Computed values

Y3Pt4As4 in Immm by PET-OMat-S (machine-learned potential) → lowest optical phonon frequency at Γ (imaginary shown as negative) -63.82 cm^-1
NbAlPb₂O₆ in Fm3̄m by BEEF-vdW → lowest optical phonon frequency at Γ (imaginary shown as negative) 45.70 cm^-1
Zr2PtCo3Si4 in P-4m2 by GGA-PBEsol → lowest optical phonon frequency at Γ (imaginary shown as negative) 94.37 cm^-1
Cr₂LaSi₂ in I4/mmm by MACE-MPA-0 (machine-learned potential) (remark: not the ground state; doubtful: it relaxed to a cell whose proportions differ from the given one's by over 8%) → lowest optical phonon frequency at Γ (imaginary shown as negative) 30.39 cm^-1
Rh₂VTa₃ in Fmm2 by PET-OMat-S (machine-learned potential) → lowest optical phonon frequency at Γ (imaginary shown as negative) 65.78 cm^-1
Cu₂BaSi in R3m by MACE-MPA-0 (machine-learned potential) → lowest optical phonon frequency at Γ (imaginary shown as negative) 50.97 cm^-1
Co₂Sc₄Li in R3̄m by HSE06 (remark: doubtful: it relaxed to a cell whose proportions differ from the given one's by over 8%) → lowest optical phonon frequency at Γ (imaginary shown as negative) 127.8 cm^-1
AlAgU in P6₃/mmc by SevenNet-l3i5 (machine-learned potential) → lowest optical phonon frequency at Γ (imaginary shown as negative) 94.30 cm^-1